Calculated properties

Crystal & Symmetry & Case & Method & Remark & Result \\
\hline
SrLuO$_4$ & Cm & - & MACE-MPA-0 (machine-learned potential) & - & volume 15 Å³/atom \\
FeS & P4/nmm & -1% strain applied along the [100] axis & r²SCAN+D3(BJ) & without LO-TO splitting & top optical phonon 429 cm-1 \\